First-principles data

CaPr2Si2 (P4/mbm, tetragonal) was studied in phonons alone in r2SCAN, at 300 K, where its r2SCAN electron mean free path at 300 K equals 7.2 nm.

Within phonons alone in r2SCAN, at 300 K, Th3SnC (Cmcm) is found to have a r2SCAN electron mean free path at 300 K of 3.3 nm.

MgNiIr (P4322, tetragonal) was studied in phonons alone in r2SCAN, at 300 K, where its r2SCAN electron mean free path at 300 K equals 6.6 nm.

Zr5TaC6 (C2/m, monoclinic) was studied in phonons alone in r2SCAN, at 300 K, where its r2SCAN electron mean free path at 300 K equals 11.1 nm.

Within phonons alone in r2SCAN, at 300 K, 413 MAX phase AlTi4N3 is found to have a r2SCAN electron mean free path at 300 K of 12.7 nm.

Within phonons alone in r2SCAN, at 300 K, Zr2InC MAX phase (P63/mmc) is found to have a r2SCAN electron mean free path at 300 K of 14.1 nm.

Pt2HgPo3 (P-3m1, trigonal) was studied in phonons alone in r2SCAN, at 300 K, where its r2SCAN electron mean free path at 300 K equals 7.5 nm.

LiHf3H8 (Pm-3m) was studied in phonons alone in r2SCAN, at 300 K, where its r2SCAN electron mean free path at 300 K equals 9.6 nm.

Tm4Ir7Ge6 (Im-3m, cubic) was studied in phonons alone in r2SCAN, at 300 K, where its r2SCAN electron mean free path at 300 K equals 7.9 nm.

PtAg3 (Pm-3m, cubic) was studied in phonons alone in r2SCAN, at 300 K, where its r2SCAN electron mean free path at 300 K equals 42.8 nm.

YZrN2 (R-3m, rhombohedral) was studied in phonons alone in r2SCAN, at 300 K, where its r2SCAN electron mean free path at 300 K equals 9.0 nm.

Within phonons alone in r2SCAN, at 300 K, NbPSe (Immm, orthorhombic) is found to have a r2SCAN electron mean free path at 300 K of 4.7 nm.